Simulation summary

compound	symmetry	theory	lattice parameter a [Å]	c lattice constant [Å]
Ti₃PtC₂	P6₃/mmc	r2SCAN meta-GGA	3.043	18.16